DFT results

RPBE on r2SCAN+rVV10 geometries predicts that a tetragonal PbZr0.5Ti0.5O3(001) thin film (space group P4mm) with gold (001) top and bottom electrodes shorted together (16 cation planes thick, ending in (Zr,Ti)O2 below and PbO above, ordered alloy, fcc Au strained to fit the film, abrupt single-domain model) (remark: not checked against measurements; sensitive to the k-mesh) has a difference between the polarities in the two interfaces' mean electron barrier (polarized up minus down) of -0.09 eV.